DFT results

| crystal | symmetry | case | theory | remark | result |
|---|---|---|---|---|---|
| KAgC2 | P4/mmm | -2.25% biaxial strain in the (110) plane | HISS | - | volume 23.4 Å3/atom |
| GaHg₂CuSe₃S | P1 | - | PET-OMAD-S (machine-learned potential) | - | volume 23.9 Å3/atom |
| PNO | P3₂ | - | PBEsol+D3 | - | volume 10.9 Å3/atom |
| K3NaZn2Se4 | Cm | - | PBEsol | without LO-TO splitting | ω_max(Γ) 228 cm-1 |
| GaCuZnIr | F4̄3m | - | HSE06 | without LO-TO splitting | ω_max(Γ) 203 cm-1 |
| AuNbTi | P4/nmm | - | r2SCAN | - | density of states within about 0.2 eV of the Fermi energy 0.866 states/eV per atom |
| Mg2Be4S3Se3 | P3m1 | - | HSE06 | - | calculated band gap 3.92 eV |
| fluorite-type NiSi₂ | - | (111) biaxial strain, ε = +3.6% | HSE12s | - | lowest q = 0 optical phonon frequency ν_opt (minus sign if imaginary) 260.7 cm-1 |
| NiCu₃La₆ | Amm2 | +1% uniaxial deformation along [010] | PET-OMAD-S (machine-learned potential) | - | volume 24.4 Å3/atom |
| NbZr₃C₄ | Cmmm | - | PBEsol | - | room-temperature resistivity 18.0 μΩ cm |
| W₂HfSi₂C₅ | R3m | - | HSE06 | - | E_f 0.29 eV atom⁻¹ |
| Ca4PCl5 | C2/m | - | PBEsol | - | ε(0) 7.7 |
| ordered KCd₀.₅Hg₀.₅Sb | P6̄m2 | - | PBEsol | - | E_f -0.37 eV atom⁻¹ |
| MnSi₂ | Fm3̄m | - | PBEsol | - | lowest q = 0 optical phonon frequency ν_opt (minus sign if imaginary) 301.4 cm-1 |
| Be₂BaSb₂ | I4/mmm | - | PBEsol | without LO-TO splitting | ω_max(Γ) 450 cm-1 |
| TiTaNb2 | F-43m | - | HSE06 | - | volume 17.7 Å3/atom |
| ZnAt₂ | P3̄m1 | - | r2SCAN+D3(BJ) | - | effective mass of electrons 0.38 m_0 |
| Pd3Bi | Pmmn | on the lattice of Pd3Sn | HSE06 | - | calculated band gap 0.00 eV |
| ordered Mg₀.₆Zn₀.₄O | R3̄m | (0001) biaxial strain, ε = -1.6% | rigid-ion Morse (force field) | - | volume 9.1 Å3/atom |
| NiCoLa₂O₆ | R3̄ | - | r2SCAN | - | lowest q = 0 optical phonon frequency ν_opt (minus sign if imaginary) 80.20 cm-1 |
| MgSrNI | P6̄m2 | - | PBEsol | - | ε(0) 15.5 |
| GaLi₂O₂F | P3̄m1 | - | PET-OMAD-S (machine-learned potential) | - | bulk modulus B 107 GPa |
| SiSeS | P2₁ | - | LDA | doubtful: it includes the strain energy of another functional's geometry | alloy formation enthalpy from the P21/c parent compounds SiS₂ and SiSe₂ 4.483 meV/atom |
| GaMgPt₂ | P4/mmm | - | HSE06 | - | density of states within about 0.2 eV of the Fermi energy 0.209 states/eV per atom; Fermi velocity averaged over the Fermi surface 9.419 10⁵ m/s; G_VRH 64.87 GPa; Hill Young's modulus EH 171.0 GPa; C11 257.1 GPa; C12 72.10 GPa |
| ordered Ga₀.₄Al₀.₆As | R3m | - | rev-vdW-DF2 | doubtful: it includes the strain energy of another functional's geometry | E_f -0.42 eV atom⁻¹ |
| ZrNbCN | Pmma | - | r2SCAN | - | E_f -1.21 eV atom⁻¹ |
| Ni₄Co | Immm | - | HISS | doubtful: the cell isn't fully relaxed | volume 12.2 Å3/atom |
| Cu₂CaO₃ | Cmmm | - | r2SCAN | - | volumetric mass density 5.034 g cm⁻³; avg. NN distance rNN 1.991 Å; unit-cell edge length a 3.876 Å; b lattice parameter 11.34 Å; c-axis length 3.230 Å; ⟨d⟩ from the Ca site to its 8 NNs 2.499 Å |
| Ga₂BaSe₂Te₂ | Cccm | - | PET-MAD-S 1.6 (machine-learned potential) | - | volume 32.8 Å3/atom |
| BaLi₂SbP | I4mm | - | HSE06 | - | calculated lowest direct band-gap energy E_dir 0.888 eV |
| InAl3PSb3 | Pmm2 | - | OFR2 | - | effective mass of electrons 0.13 m_0 |
| Sc₅YSe₃S₃ | Cm | - | HSE06 | - | density of states within about 0.4 eV of the Fermi energy 0.211 states/eV per atom; alloy formation enthalpy from the R3m parent compounds Sc₂SeS and Y₂SeS 20.43 meV/atom |